At the r2SCAN+rVV10 level, C_{N} in rhombohedral LaZrN₂ (space group No. 166) (substituted fraction x = 1/14) shows a ΔE_sub of 2.67 eV.

At the HSE level, a (112̄0)-oriented trigonal Nb₃CrAl₂C₂ surface (space group No. 156) (4.6-Å-thick slab) shows a computed band gap E_g of 0.00 eV.

According to HISS, tetragonal Nb₂Pt (space group No. 129) has a V/N of 17.0 Å³ per atom.

According to r²SCAN, a (110)-oriented orthorhombic PtAg₂Cu₃ surface (space group No. 47) (6.6-Å-thick slab) has an avg. NN distance r_NN of 2.572 Å, a slab thickness between the outermost nuclei of 4.740 Å and a shortest nearest-neighbor distance of 2.478 Å.

According to DFT-LDA, Pb_{Al} (3-fold site) in hexagonal IrAl₃ (space group No. 194) (x_Pb = 16.7%) has a DOS near E_F (about ±0.4 eV) of 0.295 states/eV per atom.

According to GGA-PBEsol, a slab cut parallel to the (110) plane of LaSb (~15 Å thick, outermost La replaced by Lu) has an avg. NN distance r_NN of 3.264 Å, a separation of the outermost nuclei along the surface normal of 11.70 Å and a distance from a substituent to the closest unsubstituted atom of the slab of 3.099 Å.

According to r2SCAN+D4, orthorhombic Ba₄Ag₃Ga (space group No. 25) has a DOS near E_F (about ±0.4 eV) of 0.782 states/eV per atom.

According to GGA-PBEsol, monoclinic SnGe₃Se₃Te (space group No. 8) (remark: without LO-TO splitting) has a maximum zone-center phonon frequency (no LO-TO splitting) of 184 cm-1.

According to r²SCAN, a (001)-oriented filled beta-Mn-type Mo₃Pt₂N surface (5.1-Å-thick slab) has an avg. NN distance r_NN of 2.207 Å, a slab thickness between the outermost nuclei of 4.046 Å and a shortest nearest-neighbor distance of 1.924 Å.

At the N12 level, a (100)-oriented tetragonal BaAuZnGa₂ surface (space group No. 119) (6.9-Å-thick slab) shows a DOS near E_F (about ±0.2 eV) of 0.628 states/eV per atom.

At the PBEsol+DMFT level, tetragonal Ti₃Pd₂ (space group No. 123) shows a largest paramagnetic-state d-shell local moment at long times of 0.369 Bohr magnetons, a largest instantaneous d-electron local moment of 1.697 Bohr magnetons and a quasiparticle mass enhancement factor m*/m_b of 1.285.

At the GGA-PBEsol level, orthorhombic FeNi₅B₆ (space group No. 38) shows a DOS near E_F (about ±0.4 eV) of 0.368 states/eV per atom, a spin polarisation near the Fermi level of -7.62 % and a maximum local spin moment of 0.719 Bohr magnetons.

According to HISS, V_{Ta}[0] in cubic K₄Ta₃BiO₁₂ (space group No. 229) (periodic cell with 40 atoms) has a M_tot per cell of 5 Bohr magnetons.

According to r2SCAN+D3(BJ), Sn_{As} in rhombohedral Fr₃Cu₃As₂ (space group No. 166) (substituted fraction x = 1/8) has a ΔE_sub of 1.67 eV.

At the r²SCAN level, the (101) surface of Pb2SSe (space group P4/nmm) (12.3 Å film) shows an electron affinity (EA) of 3.72 eV.

According to r2SCAN+SOC, Ge substituting for P in In4N2PAs (space group P3m1) (1 in 4) has a DOS near E_F (about ±0.4 eV) of 0.138 states/eV per atom.

At the GGA-PBEsol level, a slab cut parallel to the (101̄0) plane of Cu₇Zn₂ (~12 Å thick, outermost Cu replaced by Au) shows an avg. NN distance r_NN of 2.442 Å, a separation of the outermost nuclei along the surface normal of 10.60 Å and a distance from a substituent to the closest unsubstituted atom of the slab of 2.620 Å.

At the DFT-LDA level, Sn_{Sb} (6-fold site) in super-Cmcm InSb (substituted fraction x = 1/12) (remark: doubtful) shows a DOS near E_F (about ±0.4 eV) of 0.387 states/eV per atom.

According to GGA-PBEsol, tetragonal SrMg₂InSn (space group No. 107) has an elastic constant C33 of 87.71 GPa, an elastic constant C44 of 31.59 GPa, an isotropic Poisson ratio (VRH) of 0.222, a longitudinal wave velocity of the polycrystalline aggregate of 4.159 km s⁻¹, a v_t (polycrystal) of 2.485 km s⁻¹ and an elastic-constant Debye temperature T_D of 271.9 K.

According to r2SCAN+SOC, a (100)-oriented tetragonal Ti₆RhCu surface (space group No. 139) (10.6-Å-thick slab) (remark: doubtful: it includes the strain energy of another functional's geometry) has a surface formation energy of 1.98 J m-2.

According to HSE, V_{Ni}[0] (site 2 of 3) in rhombohedral SrLa₂Ni₉ (space group No. 166) (periodic cell with 36 atoms) (remark: doubtful: the average over energy may be far from the value at the Fermi level itself, and can even change the other way) has a DOS near E_F (about ±0.4 eV) of 0.347 states/eV per atom.

At the r²SCAN level, a (001)-oriented orthorhombic TiCu₄ surface (space group No. 62) (6.4-Å-thick slab) shows a DOS near E_F (about ±0.2 eV) of 0.499 states/eV per atom.

At the PET-OMat-S (machine-learned potential) level, Nb_{Hf} in orthorhombic NaLaHf₂O₆ (space group No. 44) (substituted fraction x = 1/8) shows a ΔE_sub of 3.08 eV.

According to optPBE-vdW, the (100) surface of Ag7Cu (space group Cmmm) (11.7 Å film) (remark: doubtful: it includes the strain energy of another functional's geometry) has a surface formation energy of 1.05 J m-2.

At the r²SCAN level, V_{Au}[0] (12-fold site) in triclinic LaAu₉Zn₃ (space group No. 2) (periodic cell with 26 atoms) shows a DOS near E_F (about ±0.4 eV) of 0.322 states/eV per atom.

At the vdW-DF3-opt1 level, a (001)-oriented tetragonal Sr₄Zn surface (space group No. 87) (8.0-Å-thick slab) (remark: doubtful: it includes the strain energy of another functional's geometry) shows a surface formation energy of 0.55 J m-2.

According to PET-MAD-S 1.6 (machine-learned potential), a (101̄0)-oriented hexagonal ScZr₂Zn₆ surface (space group No. 191) (19.2-Å-thick slab) has a surface formation energy of 1.77 J m-2.

According to HSE, a slab cut parallel to the (112̄0) plane of TiTaZnC (slab thickness of about 9 Å, indexed in the ordered cell, Ti atoms nearest the surface replaced with Hf) has a computed band gap E_g of 0.00 eV.

At the GGA-PBEsol level, TiMnIrZn (space group F-43m) shows a softest optical mode frequency at q = 0 (negative if unstable) of 174.4 cm-1.

At the r2SCAN+D3(BJ)-ATM level, NaAg2AsO4 (space group I-42m) shows a V/N of 14.9 Å³ per atom.

According to GGA-PBEsol, a neutral Ti-on-W antisite (site 1 of 3) in Hf3Ti2W3C4 (space group P3m1) (48-atom cell, from the pure elements) has a ΔE_f of -2.14 eV.

At the HSE level, V_{Hf}[0] in cubic HfZrNi₄ (space group No. 216) (periodic cell with 24 atoms) shows a DOS near E_F (about ±0.4 eV) of 0.559 states/eV per atom.